DFT results

Mg₄PdSn₃ (P4/mmm) / DFT-r2SCAN / states at Fermi level with spin-orbit coupling 0.32 per eV per atom
CaLaGa (P63/mmc) / DFT-r2SCAN / plasma frequency 0.80 eV / rms Fermi velocity 3.03 ×10⁵ m/s / resistivity times mean free path 249 ×10⁻¹⁶ Ω m² / lowest plasma frequency 0.66 eV / highest plasma frequency 1.02 eV / resistivity times mean free path along best axis 161 ×10⁻¹⁶ Ω m²
TiTa₆Ru₅ (Cmmm) / DFT-r2SCAN / states at the Fermi level per eV per atom of its element (Ti 3d) 0.46 / states at the Fermi level per eV per atom of its element (Ta 5d) 0.56 / states at the Fermi level per eV per atom of its element (Ru 4d) 0.70
RbRhAs (P4/nmm) / r2SCAN+rVV10 / unscreened plasma energy of free electrons 2.89 eV / least unscreened plasma energy over polarisations 1.16 eV / lowest plasmon 5.30 eV / sunlight absorbed by an opaque piece 63 % / daylight through a 10 nm film 48 % / width of hyperbolic range 0.25 eV
KBaAg2Te4 (I4mm) / r2SCAN+rVV10 / volume 30.7 Å³ per atom
Zn₂PbAs₂ (P-3m1) / DFT-r2SCAN / plasma frequency 1.28 eV / rms Fermi velocity 5.16 ×10⁵ m/s / resistivity times mean free path 165 ×10⁻¹⁶ Ω m² / lowest plasma frequency 1.18 eV / highest plasma frequency 1.47 eV / resistivity times mean free path along best axis 128 ×10⁻¹⁶ Ω m²
CaCu₆Ge₂ (P4/mmm) / DFT-r2SCAN / volume 14.7 Å³ per atom
Cu₂ZrF₈ (I222) / r2SCAN+U / mean Bader charge (Cu) 1.46 e / mean Bader charge (Zr) 2.91 e / mean Bader charge (F) -0.73 e
Ca₅GaBr₅ (C2/m) / r2SCAN+rVV10 shifted to the HSE06 gap / refractive index at 589 nm (nearly perpendicular to the ab plane) 2.58 / refractive index at 589 nm (along b) 2.54 / refractive index at 589 nm (at 7° from a) 2.56
LiCuTe (P4/nmm) / r2SCAN shifted to the HSE06 gap / refractive index at 589 nm (across c) 3.31 / refractive index at 589 nm (along c) 3.27
SmRuAsO (P4/nmm) / DFT-r2SCAN / permittivity at 633 nm (ε1) 16 / permittivity at 633 nm (ε2) 14
Sc4RhPd5 (C2/m) / DFT-r2SCAN / unscreened plasma energy of free electrons 3.33 eV / least unscreened plasma energy over polarisations 3.12 eV / lowest plasmon 10.43 eV / plasmonic quality −ε1/ε2 at 633 nm 0.06 / sunlight absorbed by an opaque piece 44 % / daylight through a 10 nm film 30 %
Ti₄InC₂Sb (P-6m2) / DFT-r2SCAN / reflectance (450 nm) 41 % / reflectance (550 nm) 49 % / reflectance (633 nm) 56 % / reflectance (650 nm) 57 %
SrMg₁₁Pt (C2/m) / DFT-r2SCAN / interband ε2 (0.5 eV) 128 / interband ε2 (0.75 eV) 70 / interband ε2 (1 eV) 40 / interband ε2 (1.25 eV) 29 / interband ε2 (1.5 eV) 22 / interband ε2 (2 eV) 13
La₈RuAg₂ (C2/m) / DFT-r2SCAN / permittivity at 633 nm (ε1) -8.5 / permittivity at 633 nm (ε2) 20
MgZrAgIn (Pmmm) / DFT-r2SCAN / reflectance (450 nm) 37 % / reflectance (550 nm) 44 % / reflectance (633 nm) 45 % / reflectance (650 nm) 46 %